crystal	space group	method	remark	relative energy taking the Cm atomic ordering with 100% unlike-species pairs as zero [meV/atom]
Ag₂CuAl	P2/m	DFT-PBEsol	doubtful	12.70